First-principles data

HfO$_2$ on SiO$_2$/Si(001), O vacancy (charge +2; 0.1 Å into the amorphous SiO2 from the SiO2/HfO2 interface nearest the channel's upper face; nearest its centre are O at 1.7 Å, O at 2.3 Å and Hf at 2.3 Å) in a stack by PBEsol on HSE06 geometries (remark: atoms' shifts narrowly missed their lab check; one small model of the interface; includes a wider rearrangement of the stack) → change in initial-state O 1s binding energy caused by the defect at one atom 1.7 Å from its centre 0.22 eV, change in initial-state O 1s binding energy caused by the defect at one atom 2.3 Å from its centre 0.91 eV, change in initial-state Hf 4f binding energy caused by the defect at one atom 2.3 Å from its centre 0.66 eV, change in initial-state Hf 4f binding energy caused by the defect at one atom 2.6 Å from its centre 0.26 eV, defect-induced O 1s BE shift without final-state effects (one atom 2.7 Å from the defect center, lower signed value of the 2 site types there) 0.77 eV, defect-induced O 1s BE shift without final-state effects (one atom 2.7 Å from the defect center, higher signed value of the 2 site types there) 0.98 eV
all-amorphous Al$_2$O$_3$-on-InGaZnO$_4$ stack, O vacancy with added H (charge +3; 1.6 Å into the amorphous InGaZnO4 from the interface; nearest its centre are H at 0.0 Å, O at 1.0 Å and Zn at 2.5 Å) in a stack by PBEsol on HSE06 geometries (remark: atoms' shifts narrowly missed their lab check; one small model of the interface; includes a wider rearrangement of the stack; an unsure alignment; atoms move off their sites; the passivant doesn't stay bonded at the defect) → change in initial-state O 1s binding energy caused by the defect at one atom 3.4 Å from its centre 0.53 eV, change in initial-state Ga 2p binding energy caused by the defect at one atom 3.4 Å from its centre 0.59 eV, change in initial-state In 3d binding energy caused by the defect at one atom 3.4 Å from its centre 0.67 eV, change in initial-state O 1s binding energy caused by the defect at one atom 3.6 Å from its centre 1.19 eV
amorphous SiO2 on amorphous InGaZnO4 (model 2), O vacancy with added 2 F (charge 0; at the interface; nearest its centre are F at 1.0 Å, F at 1.6 Å and Si at 1.8 Å) in a stack by PBEsol on HSE06 geometries (remark: atoms' shifts narrowly missed their lab check; one small model of the interface) → change in initial-state O 1s binding energy caused by the defect at one atom 3.1 Å from its centre 0.06 eV, change in initial-state Zn 2p binding energy caused by the defect at one atom 3.1 Å from its centre 0.04 eV, mean initial-state O 1s core-electron binding energy shift (ΔCEBE) induced by the defect on 2 atoms lying 3.2 Å from its centre -0.06 eV, mean initial-state O 1s core-electron binding energy shift (ΔCEBE) induced by the defect on 2 atoms lying 3.4 Å from its centre -0.06 eV, change in initial-state O 1s binding energy caused by the defect at one atom 3.9 Å from its centre 0.10 eV, change in initial-state Si 2p binding energy caused by the defect at one atom 3.9 Å from its centre -0.03 eV
monoclinic HfO$_2$(010) sandwiched between Pt(111) electrodes, H on O's site (1.7 Å into the monoclinic HfO2(010) from the electrode's outer plane; nearest its centre are H at 0.0 Å, Pt at 1.6 Å and Hf at 2.3 Å) in a stack by PBEsol on r²SCAN geometries (remark: atoms' shifts narrowly missed their lab check; one small model of the interface) → change in initial-state O 1s binding energy caused by the defect at one atom 3.5 Å from its centre 0.14 eV, change in initial-state Hf 4f binding energy caused by the defect at one atom 3.6 Å from its centre 0.02 eV, change in initial-state Pt 4f binding energy caused by the defect at one atom 3.6 Å from its centre 0.02 eV
all-amorphous HfO$_2$-on-Al$_2$O$_3$ stack, O vacancy with added H (charge +3; 1.2 Å into the amorphous HfO2 from the interface; nearest its centre are H at 0.0 Å, O at 1.0 Å and O at 1.8 Å) in a stack by PBEsol on HSE06 geometries (remark: atoms' shifts narrowly missed their lab check; one small model of the interface; includes a wider rearrangement of the stack; atoms move off their sites; the passivant doesn't stay bonded at the defect) → change in initial-state O 1s binding energy caused by the defect at one atom 2.7 Å from its centre 0.38 eV, change in initial-state Hf 4f binding energy caused by the defect at one atom 2.7 Å from its centre 0.25 eV, change in initial-state O 1s binding energy caused by the defect at one atom 2.8 Å from its centre 0.16 eV, change in initial-state Hf 4f binding energy caused by the defect at one atom 2.8 Å from its centre 0.13 eV, change in initial-state Hf 4f binding energy caused by the defect at one atom 2.9 Å from its centre 0.48 eV, defect-induced O 1s BE shift without final-state effects (one atom 3.5 Å from the defect center, lower signed value of the 2 site types there) -0.13 eV
amorphous HfO2 on amorphous SiO2, O vacancy with added H (charge +1; at the interface; nearest its centre are H at 0.0 Å, Si at 1.5 Å and Hf at 2.3 Å) in a stack by PBEsol on HSE06 geometries (remark: atoms' shifts narrowly missed their lab check; one small model of the interface) → change in initial-state O 1s binding energy caused by the defect at one atom 2.7 Å from its centre 0.37 eV, change in initial-state O 1s binding energy caused by the defect at one atom 3.0 Å from its centre 0.37 eV, change in initial-state Si 2p binding energy caused by the defect at one atom 3.1 Å from its centre 0.45 eV, change in initial-state O 1s binding energy caused by the defect at one atom 3.2 Å from its centre 0.20 eV, defect-induced O 1s BE shift without final-state effects (one atom 3.3 Å from the defect center, lower signed value of the 2 site types there) 0.17 eV, defect-induced O 1s BE shift without final-state effects (one atom 3.3 Å from the defect center, higher signed value of the 2 site types there) 0.29 eV
Al$_2$O$_3$-on-silicon system with (001) substrate orientation, O vacancy (charge +2; 4.3 Å into the amorphous Al2O3 from the interface; nearest its centre are O at 1.4 Å, Al at 1.9 Å and Al at 2.0 Å) in a stack by PBEsol on HSE06 geometries (remark: atoms' shifts narrowly missed their lab check; one small model of the interface; includes a wider rearrangement of the stack; an unsure alignment) → change in initial-state O 1s binding energy caused by the defect at one atom 1.4 Å from its centre 0.85 eV, change in initial-state Al 2p binding energy caused by the defect at one atom 1.9 Å from its centre 0.82 eV, change in initial-state Al 2p binding energy caused by the defect at one atom 2.0 Å from its centre 0.20 eV, change in initial-state O 1s binding energy caused by the defect at one atom 2.3 Å from its centre 0.74 eV, change in initial-state O 1s binding energy caused by the defect at one atom 2.4 Å from its centre 0.60 eV, change in initial-state O 1s binding energy caused by the defect at one atom 2.6 Å from its centre 0.63 eV
SiO$_2$ on the {0001} faces of 4H-SiC (structural model 4), regular C-C bond with added 2 F (charge -2; 0.2 Å into the amorphous SiO2 from the interface at the Si face (0001) of 4H-SiC; nearest its centre are H at 0.6 Å, C at 1.2 Å and F at 1.4 Å) in a stack by PBEsol on HSE06 geometries (remark: atoms' shifts narrowly missed their lab check; one small model of the interface; the passivant doesn't stay bonded at the defect) → defect-induced O 1s BE shift without final-state effects (one atom 3.2 Å from the defect center, lower signed value of the 2 site types there) -1.25 eV, defect-induced O 1s BE shift without final-state effects (one atom 3.2 Å from the defect center, higher signed value of the 2 site types there) -1.01 eV, change in initial-state Si 2p binding energy caused by the defect at one atom 3.2 Å from its centre -0.81 eV, mean initial-state O 1s core-level shift (CLS) in binding energy due to the defect for 2 atoms at 3.4 Å from its centre (lower in value of 2 inequivalent sets there) -1.60 eV, defect-induced O 1s BE shift without final-state effects (one atom 3.4 Å from the defect center, higher signed value of the 2 site types there) -1.49 eV, change in initial-state C 1s binding energy caused by the defect at one atom 3.4 Å from its centre -1.09 eV